{"compound": "orthorhombic Ga3K", "space_group": "F222, no. 22", "system": "Pb atom occupying a Ga lattice site (4-fold site), 1 out of 18", "method": "r2SCAN+rVV10", "remark": "doubtful: it includes the strain energy of another functional's geometry", "energy of substitution [eV]": 1.19}
{"compound": "tetragonal ordered Hf0.5Zr0.5Ir2Zn", "space_group": "P4/mmm, no. 123", "system": "Ta atom occupying a Zr lattice site, 1 out of 4", "method": "PBEsol", "energy of substitution [eV]": 0.70}
{"compound": "A15 IrMo3", "system": "Ce atom occupying a Mo lattice site, 1 out of 24", "method": "r2SCAN+SOC", "remark": "doubtful: it includes the strain energy of another functional's geometry", "energy of substitution [eV]": 1.13}
{"compound": "wurtzite zinc(II) sulfide", "system": "Na atom occupying a Zn lattice site, 1 out of 18", "method": "PBEsol", "energy of substitution [eV]": 1.28}
{"compound": "tetragonal barium titanium oxide", "system": "Lu atom occupying a Ba lattice site, 1 out of 8", "method": "r2SCAN", "energy of substitution [eV]": 0.24}
{"compound": "pyrochlore gadolinium titanate", "system": "P atom occupying an O lattice site (next to 4 Gd), 1 out of 28", "method": "mBEEF", "remark": "doubtful: it includes the strain energy of another functional's geometry", "energy of substitution [eV]": 9.42}
{"compound": "C54 titanium disilicide", "system": "vanadium atom occupying a Si lattice site, 1 out of 24", "method": "HSE06", "energy of substitution [eV]": 1.27}
{"compound": "monoclinic MgBaSiS4", "space_group": "P21/m, no. 11", "system": "Sb atom occupying a Mg lattice site, 1 out of 4", "method": "PBEsol+D3(BJ)", "remark": "doubtful: it includes the strain energy of another functional's geometry", "energy of substitution [eV]": 3.87}
{"compound": "monoclinic Al4B2As3Sb3", "space_group": "Cm, no. 8", "system": "Bi atom occupying a Sb lattice site (site 2 of 3), 1 out of 9", "method": "PET-MAD-S 1.6 (machine-learned potential)", "energy of substitution [eV]": 0.72}
{"compound": "monoclinic Sc8As4S3", "space_group": "C2/m, no. 12", "system": "Ti atom occupying a Sc lattice site (next to 2 As and 3 S), 1 out of 16", "method": "PET-MAD-S 1.6 (machine-learned potential)", "energy of substitution [eV]": 1.33}
{"compound": "cubic InCuNiHf", "space_group": "F-43m, no. 216", "system": "Ti atom occupying a Hf lattice site, 1 out of 8", "method": "OFR2", "remark": "doubtful: it includes the strain energy of another functional's geometry", "energy of substitution [eV]": 0.30}
{"compound": "orthorhombic TiGeO4", "space_group": "Cmmm, no. 65", "system": "Ga atom occupying a Ge lattice site, 1 out of 4", "method": "r2SCAN", "energy of substitution [eV]": 1.22}
{"compound": "monoclinic RuMgCa2O6", "space_group": "C2/m, no. 12", "system": "Sr atom occupying a Mg lattice site, 1 out of 4", "method": "r2SCAN", "remark": "doubtful", "energy of substitution [eV]": 1.56}
{"compound": "trigonal VTa4Ti3C4", "space_group": "P3m1, no. 156", "system": "Hf atom occupying a Ti lattice site (site 1 of 3), 1 out of 12", "method": "PBEsol", "energy of substitution [eV]": 0.13}
{"compound": "trigonal WTiCN", "space_group": "P3, no. 143", "system": "vanadium atom occupying a Ti lattice site (site 3 of 3), 1 out of 9", "method": "r2SCAN", "energy of substitution [eV]": 0.60}
{"compound": "tetragonal InIr4Ti3", "space_group": "P4/mmm, no. 123", "system": "Pb atom occupying an In lattice site, 1 out of 4", "method": "HSE06", "energy of substitution [eV]": 1.34}